First-principles data

DFT-PBE predicts that UBC (space group Cmcm) has a volume of 12 Å³/atom.